r²SCAN predicts that Gd2YAg2Al in I4mm has a calculated VBM–CBM gap of 0.00 eV.